{"formula": "Ni2AuSn2", "sg": "P3m1, #156", "xc": "HSE12", "mean atomic volume [A^3/atom]": 17}